First-principles data

[PBEsol] Ba4Mg3Al (space group P4/mmm): lowest zone-centre optic mode frequency (negative when imaginary) = 42.19 cm^-1